## monoclinic Au₄MnTi (C2/m)
PBEsol results
remark: without LO-TO splitting
top optical phonon: 232 cm-1

## trigonal Mn₂CaAs₂ (P3̄m1), biaxially strained by +2% in the (0001) plane
PBEsol results
remark: not the ground state; without LO-TO splitting
top optical phonon: 285 cm-1

## B2PAs (I-42d), -1.5% uniaxial strain along [110]
r2SCAN results
volume: 12.5 Å³/atom

## SnCdSeTe (P4mm)
HSE06 results
lowest optical phonon at the zone centre (negative if imaginary): 31.30 cm⁻¹

## tetragonal Al₂GaMn (I4/mmm)
HSE06 results
remark: doubtful
energy of formation: -0.08 eV/atom

## trigonal RhLiRbCsBr₆ (P3m1), under biaxial strain of +3% in the (112̄0) plane, other dimensions fixed
AM05 results
energy relative to the unstrained cell: 3.964 meV/atom
mean in-plane stress, positive in tension: 0.609 GPa

## rhombohedral ReCaF₆ (R3̄)
r2SCAN results
volume: 18.5 Å³/atom

## MgPd3Ag2 (P-3m1)
r2SCAN results
remark: without LO-TO splitting
top optical phonon: 244 cm-1